* WMoSTe3 in P3m1, -2% uniaxial strain along [11-20]: HSEsol calculated E_g 0.86 eV